Computed values

[r2SCAN + spin-orbit coupling] CuAu-ordered Ga2SbAs (P-4m2): valence-band spin-splitting energy = 0.00 meV, valence-band spin-splitting strength α_v = 0.08 eV Å, conduction-band spin splitting Δ_c = 0.00 meV, conduction band spin splitting parameter α_c = 0.07 eV Å
[r2SCAN + spin-orbit coupling] C16H8Ag2F6N2O4 (C2/c): valence-band spin-splitting energy = 0.00 meV, valence-band spin-splitting strength α_v = 0.00 eV Å, conduction-band spin splitting Δ_c = 0.00 meV, conduction band spin splitting parameter α_c = 0.00 eV Å
[r2SCAN + spin-orbit coupling] C12H14FeN2O2S2 (P-1): valence-band spin-splitting energy = 0.00 meV, valence-band spin-splitting strength α_v = 0.00 eV Å, conduction-band spin splitting Δ_c = 0.00 meV, conduction band spin splitting parameter α_c = 0.00 eV Å
[r2SCAN + spin-orbit coupling] HfHgGeO5 (C2/c): valence-band spin-splitting energy = 0.00 meV, valence-band spin-splitting strength α_v = 0.00 eV Å, conduction-band spin splitting Δ_c = 0.00 meV, conduction band spin splitting parameter α_c = 0.00 eV Å
[r2SCAN + spin-orbit coupling] ZnTl3Br5 (I4/mcm): valence-band spin-splitting energy = 0.00 meV, valence-band spin-splitting strength α_v = 0.00 eV Å, conduction-band spin splitting Δ_c = 0.00 meV, conduction band spin splitting parameter α_c = 0.00 eV Å
[r2SCAN + spin-orbit coupling] RbCdP (P63/mmc): valence-band spin-splitting energy = 0.00 meV, valence-band spin-splitting strength α_v = 0.00 eV Å, conduction-band spin splitting Δ_c = 0.00 meV, conduction band spin splitting parameter α_c = 0.00 eV Å
[r2SCAN + spin-orbit coupling] LiNa5O2Se (P4/mmm): valence-band spin-splitting energy = 0.00 meV, valence-band spin-splitting strength α_v = 0.00 eV Å, conduction-band spin splitting Δ_c = 0.00 meV, conduction band spin splitting parameter α_c = 0.00 eV Å
[r2SCAN + spin-orbit coupling] antimony triselenide (P21/m): valence-band spin-splitting energy = 0.00 meV, valence-band spin-splitting strength α_v = 0.00 eV Å, conduction-band spin splitting Δ_c = 0.00 meV, conduction band spin splitting parameter α_c = 0.00 eV Å